Formula & Case & Theory & Remark & Defect transition level (-1/-2) above E$_V$ of Si$_{0.75}$Ge$_{0.25}$ [eV] \\
\hline
near-interface Si vacancy in SiO$_2$/Si$_{0.75}$Ge$_{0.25}$(110) with the Si$_{0.75}$Ge$_{0.25}$ strained to match Si & distance from interface 1 into the Si$_{0.75}$Ge$_{0.25}$: 2.9 Å & HISS & one site in one model; a metastable level in HSE06; the carrier is trapped on other atoms nearby; the same calculation in HSE06 missed its lab check & 1.11 \\